rock salt magnesium monoxide, C dopant on an O site, charge +2, spin 1, about C2v symmetry, nucleus: Mg with 5 O at 2.01 to 2.14 Å and 1 C at 2.29 Å, 2.29 Å from the atom with the most spin, mean of 2 alike by r2SCAN on HSE06 geometries (remark: this charge is never the stable one) => magnesium-25 quadrupole coupling constant eQV_zz/h 1.13 MHz, local spin population from Voronoi analysis 0.050 electrons